Computed values

- net reaction RhF6(gas) + 3 CH3CH2OH(gas) → Rh(solid) + 3 CH3CHO(gas) + 6 HF(gas): ωB97M(2) with measured sublimation enthalpies (remark: the same calculation in ωB97M-V missed its lab check) change in enthalpy on reaction, ΔH, at 298 K -7.52 eV
- MoF5(g) + 5/4 CH3OH(g) → Mo(s) + 5/4 CO(g) + 5 HF(g): CCSD(T) with measured sublimation enthalpies change in enthalpy on reaction, ΔH, at 298 K 0.08 eV
- W(CH3)6(g) + 2 SiH3N(CH3)2(g) → WSi2(s) + 2 CH3NCH2(g) + 4 H2(g) + 6 CH3(g): ωB97M(2) with measured sublimation enthalpies and rev-vdW-DF2's formation energy of the solid (remark: the same calculation in ωB97M-V missed its lab check) change in enthalpy on reaction, ΔH, at 298 K 8.38 eV
- the reaction Ru(cymene)(tmm)(g) + 19 O2(g) → Ru(s) + 14 CO2(g) + 10 H2O(g), cymene: p-cymene, tmm: trimethylenemethane: CCSD(T) with measured sublimation enthalpies change in enthalpy on reaction, ΔH, at 298 K -84.39 eV